First-principles data

Rb<sub>3</sub>BaHTe<sub>2</sub> [I4mm], element: Ba by r²SCAN, harmonic -> r2SCAN-calculated frequency ω of the softest q = 0 optical phonon (imaginary values given as negative) 40 1/cm, max. phonon frequency at q = 0 (r2SCAN, without NAC) 733 1/cm, r2SCAN frequency of the softest cell-doubling mode (imaginary shown as negative) 23 1/cm, most negative vibrational frequency with the r2SCAN meta-GGA (0 if all frequencies are real) 0 1/cm, maximum phonon frequency (r2SCAN) 787 1/cm, first moment of the normalized r2SCAN phonon density of states 164 1/cm